Calculated properties

TiO2 (anatase, 16 f.u.) with Y on 1 of the Ti sites and 1 Li in interstitial positions, minimum-energy configuration among those examined, symmetry P1, at zero applied stress; r²SCAN+rVV10 (remark: not checked against measurements); smallest unit cell dimension 3.813 Å; intermediate lattice parameter 3.830 Å; length of the longest cell axis 9.602 Å; cell volume per formula unit 35.05 Å3; maximum ionic displacement relative to the ideal sites 0.33 Å